Calculated properties

1. (1 0 0) tetragonal NdZnAsO surface (P4/nmm, no. 129), outermost layer NdZnAsO, subsurface NdZnAsO, from the bulk band edges: HSE06 (remark: 4f levels left out) EA 2.5 eV
2. K2NiF4-type barium orthostannate, interstitial Sn: HSE06 transition level (2+/4+) above Ev 1.85 eV, transition level (2+/4+) below Ec 2.52 eV, double acceptor level (2-/-) above Ev 3.93 eV, double acceptor level (2-/-) below Ec 0.44 eV
3. orthorhombic CsAsSe2 (Pbca, no. 61), Se antisite on the As site: r²SCAN+rVV10 with HSE06 band edges acceptor level (-/0) above Ev 0.97 eV, acceptor level (-/0) below Ec 1.03 eV
4. C-type yttrium oxide, F replacing O: PBE0 metastable donor level (0/+) above Ev 5.47 eV, metastable acceptor level (-/0) above Ev 5.46 eV
5. (1 0 0) tetragonal BaMgSi surface (P4/nmm, no. 129), outermost layer a half-occupied layer of BaMgSi, subsurface BaMgSi: r²SCAN average surface stress (fxx + fyy)/2 (positive in tension) 0.7 N/m
6. monoclinic IGZO (P2/m, no. 10), In vacancy complexed with Hf replacing In, an ordered alloy: r²SCAN (remark: the host may rearrange around Hf_In–v_In(+1); Hf_In–v_In can rearrange into a lower defect) transition level (-/+) above Ev 0.01 eV
7. bixbyite indium oxide, O diffusion via vacancies, q = +2: RPA+ on HSE06's orbitals (remark: not checked against measurements) single-hop energy barrier at the third-shortest hop distance of 2.96 Å 0.52 eV
8. orthorhombic Sr2AuN (Cmcm, no. 63): r²SCAN DOS at EF with SOC 0.07 per eV per atom
9. (0 0 1) monoclinic KBiO2 surface (C2/c, no. 15), outermost layer O, subsurface KBi, from the bulk band edges: r²SCAN ionization potential 4.5 eV
10. Si2N2O (Cmc21), Al on Si's site next to a vacancy of N: HSE06 (remark: Al_Si–v_N can rearrange into a lower defect; v_N can rearrange into a lower defect) Eb for Al_Si′ + V_N• ⇌ (Al_Si–V_N)× (isolated defects minus complex) 1.74 eV, Eb for Al_Si′ + V_N′ ⇌ (Al_Si–V_N)′′ (isolated defects minus complex) -0.57 eV
11. pucherite (bismuth vanadate), H at an interstitial site, in the growth that favours it most: r²SCAN with HSE06 band edges energy of formation for net charge +1 with the electron chemical potential at the VBM -1.91 eV, energy of formation for net charge 0 with the electron chemical potential at the VBM 0.72 eV, energy of formation for net charge -1 with the electron chemical potential at the VBM 5.18 eV
12. SrMgAu (Pnma), (101) surface, ending in SrAu over Sr: r²SCAN surface formation energy 0.6 J m⁻²
13. matlockite-type strontium fluorochloride, Cl antisite on the F site: r²SCAN with HSE06 band edges (remark: further charges may be stable) donor level (0/+) above Ev 1.39 eV, donor level (0/+) below Ec 5.98 eV
14. (1 1 0) C15 GdFe2 surface, outermost layer a half-occupied layer of Fe, subsurface GdFe: r²SCAN surface formation energy 1.6 J m⁻²
15. MgCd2Se2S (Cmc21), Mg vacancy: r²SCAN+rVV10 with HSE06 band edges zero-phonon line for electron capture in charge state -1 1.11 eV, relaxation energy for electron capture in charge state -1 0.47 eV, average phonon energy ⟨ħω⟩ for electron trapping at a defect of charge -1 15 meV, lower bound on the electron–phonon coupling strength (Huang–Rhys S) for electron capture at defect charge -1 30.6, classical electron capture barrier ΔEb (initial charge -1) 0.21 eV, PL peak position for radiative electron capture by the -1 charge state 0.64 eV
16. tetragonal AgCu2PS4 (I-42m, no. 121), interstitial Cu, in the growth that favours it most: r²SCAN with HSE06 band edges (remark: further charges may be stable) energy of formation for net charge +1 with the electron chemical potential at the VBM 0.45 eV, energy of formation for net charge 0 with the electron chemical potential at the VBM 2.38 eV, energy of formation for net charge -1 with the electron chemical potential at the VBM 4.24 eV
17. 2H-tungsten diselenide, P replacing Se complexed with Cl replacing Se: HSE06 Eb for Cl_Se• + P_Se′ ⇌ (Cl_Se–P_Se)× (isolated defects minus complex) 0.50 eV
18. ZnTe (F-43m), Cl on Te's site next to a vacancy of Te: HSE06 (remark: the host may rearrange around Cl_Te–v_Te(+1); the host may rearrange around Cl_Te–v_Te(-1)) transition level (-/+) above Ev 1.40 eV, transition level (-/+) below Ec 0.84 eV
19. ZrO2, K migration by the interstitial mechanism, monoclinic, charge +1: RPA+ on r²SCAN's orbitals (remark: this method missed its lab check) migration energy Em parallel to [0 1 0] 2.15 eV
20. monoclinic Ag3P11 (Cm, no. 8), P vacancy, site 4b at 0.33 0.28 0.27, in the growth that favours it most: r²SCAN with HSE06 band edges (remark: further charges may be stable) energy of formation for net charge +1 with the electron chemical potential at the VBM 0.71 eV, energy of formation for net charge 0 with the electron chemical potential at the VBM 1.71 eV, energy of formation for net charge -1 with the electron chemical potential at the VBM 2.43 eV
21. β-calcium nitride, La replacing Ca: HSE06 (remark: further charges may be stable) donor level (0/+) above Ev 1.70 eV, donor level (0/+) below Ec 0.02 eV
22. zircon-type hafnium silicate, N replacing O complexed with F replacing O: HSE06 (remark: F_O–N_O(+5) may not be converged; the host may rearrange around F_O–N_O(+5); N_O(+5) may not be converged; the host may rearrange around N_O(+5)) Eb for p-type limit, EF = Ev (isolated defects minus complex) -2.38 eV
23. monoclinic Fe2VS3 (P21/m, no. 11): r²SCAN+rVV10 geometric thickness of one layer (without vdW radii) 3.10 Å, bulk layer spacing d 5.79 Å, min. interlayer contact length 3.49 Å
24. β-indium monoselenide, Se vacancy, in the growth that favours it most: r²SCAN+rVV10 with HSE06 band edges energy of formation for net charge +1 with the electron chemical potential at the VBM 1.59 eV, energy of formation for net charge 0 with the electron chemical potential at the VBM 1.27 eV, energy of formation for net charge -1 with the electron chemical potential at the VBM 2.40 eV, energy of formation for net charge -2 with the electron chemical potential at the VBM 3.91 eV